According to PBEsol (partly with r²SCAN force constants) + T-matrix and Boltzmann transport, interstitial Co in cubic BAs (space group F-43m) (charge +1, 2 unpaired electrons, no free-carrier scattering, 1e20 defects/cm³) (remark: the same calculation in r2SCAN missed its lab check on dopants that give free carriers; leaves out scattering by the defect's spin or reorientation; from a small supercell, whose images affect the defect strongly) has a suppression of the phonon thermal conductivity at room temperature of 88 % and an excess thermal resistivity at room temperature of 5.7 m K/kW.
According to r²SCAN + T-matrix and Boltzmann transport, C on Al's site in AlSb (space group F-43m) (charge -1, no free-carrier scattering, 1e20 defects/cm³) (remark: this method missed its lab check on dopants that give free carriers; the defect's scattering is probably a little low) has a suppression of the phonon thermal conductivity at room temperature of 49 % and an excess thermal resistivity at room temperature of 16 m K/kW.
At the HSE06 (partly with r²SCAN force constants) + T-matrix and Boltzmann transport level, interstitial Si in c-BN (q = +2, n_def = 1 × 10²⁰ cm⁻³, no scattering by free carriers) (remark: the same calculation in r2SCAN missed its lab check on dopants that give free carriers; the defect's scattering is probably a little low; from a small supercell, whose images affect the defect strongly) shows a suppression of the phonon thermal conductivity at room temperature of 75 % and an excess thermal resistivity at room temperature of 3.2 m K/kW.
According to r²SCAN + T-matrix and Boltzmann transport, a substitutional H impurity at the Se site in ZnSe (defect charge +1, H in a relaxed off-site position, scattering by free carriers excluded, 1e20 defects per cm³) (remark: this method missed its lab check on dopants that give free carriers; the defect's scattering is probably a little low) has a suppression of the phonon thermal conductivity at room temperature of 46 % and an excess thermal resistivity at room temperature of 47 m K/kW.
According to PBEsol (partly with r²SCAN force constants) + T-matrix and Boltzmann transport, interstitial Na in ZnO (defect charge +1, conc. 1E20 cm-3, w/o free-carrier scattering, directional avg.) (remark: the same calculation in r2SCAN missed its lab check on dopants that give free carriers; the defect's scattering is probably a little low) has a suppression of the phonon thermal conductivity at room temperature of 29 % and an excess thermal resistivity at room temperature of 9.0 m K/kW.
According to PBEsol (partly with r²SCAN force constants) + T-matrix and Boltzmann transport, H on O's site in monoclinic ZrO2 (space group P21/c) (threefold O site, charge -1, no free-carrier scattering, 1e20 defects/cm³, averaged over directions) (remark: the same calculation in r2SCAN missed its lab check on dopants that give free carriers; the defect's scattering is probably a little low; the change in the bonds probably reaches beyond the atoms calculated; the host's anharmonic force constants fit less well than usual; rough, as an atom is too loosely held to be harmonic; sensitive to a small gap between the defect's levels) has a suppression of the phonon thermal conductivity at room temperature of 15 % and an excess thermal resistivity at room temperature of 17 m K/kW.
According to r²SCAN + T-matrix and Boltzmann transport, a substitutional Au impurity at the Ga site in β-Ga2O3 (space group C2/m, no. 12) (oct. Ga site, uncharged, defect conc. 1E20/cm³, direction-averaged) (remark: this method missed its lab check; probably a little high, from the phonon mesh) has a suppression of the phonon thermal conductivity at room temperature of 22 % and an excess thermal resistivity at room temperature of 15 m K/kW.
At the HSE06 (partly with r²SCAN force constants) + T-matrix and Boltzmann transport level, a substitutional Mo impurity at the Si site in 4H-SiC (space group P63mc, no. 186) (quasicubic Si position in the 4H lattice, charge q = +1, 1 unpaired e⁻, free-carrier scattering omitted, defects at 1E20/cm3, directional avg.) (remark: the same calculation in r2SCAN missed its lab check on dopants that give free carriers; the defect's scattering is probably a little low; leaves out scattering by the defect's spin or reorientation; rough, as its electronic state depends on the k-points; the force constants are rough) shows a suppression of the phonon thermal conductivity at room temperature of 65 % and an excess thermal resistivity at room temperature of 4.0 m K/kW.
At the HSE06 (partly with r²SCAN force constants) + T-matrix and Boltzmann transport level, B on O's site in bixbyite In2O3 (space group Ia-3) (charge +5, B relaxed off the site, like an interstitial beside a vacancy, no free-carrier scattering, 1e20 defects/cm³) (remark: the same calculation in r2SCAN missed its lab check on dopants that give free carriers; the defect's scattering is probably a little low) shows a suppression of the phonon thermal conductivity at room temperature of 34 % and an excess thermal resistivity at room temperature of 41 m K/kW.
According to r²SCAN + T-matrix and Boltzmann transport, a substitutional La impurity at the In site in InN (direction-averaged, at a neutral defect density of 1e20 cm^-3) (remark: this method missed its lab check) has a suppression of the phonon thermal conductivity at room temperature of 43 % and an excess thermal resistivity at room temperature of 6.3 m K/kW.
At the r²SCAN + T-matrix and Boltzmann transport level, a substitutional Mn atom in Si (q = +1, S = 2/2, without phonon–carrier scattering, n_def = 1×10²⁰ cm⁻³) (remark: this method missed its lab check on dopants that give free carriers; leaves out scattering by the defect's spin or reorientation) shows a suppression of the phonon thermal conductivity at room temperature of 54 % and an excess thermal resistivity at room temperature of 7.1 m K/kW.
According to r²SCAN + T-matrix and Boltzmann transport, interstitial Na in diamond (C) (q = -1, n_def = 1 × 10²⁰ cm⁻³, no scattering by free carriers) (remark: this method missed its lab check on dopants that give free carriers) has a suppression of the phonon thermal conductivity at room temperature of 80 % and an excess thermal resistivity at room temperature of 1.7 m K/kW.